Formula, Case, Method, Remark, BE(C 1s) relative to E_vac of the surface prior to adsorption (single-line experimental calibration) [eV]
amorphous SiO2 with 4.1 F per nm², "C atom (bonded to H, C and N; one of 2 alike) of intact adsorbed imidazole, coverage 0.69 per nm²", r2SCAN ΔSCF on r2SCAN+rVV10 geometries, "its lab check passed, but had no case like this; one small patch, and a learned potential made the glass; the surface is metastable, as it has a lower form", 292.18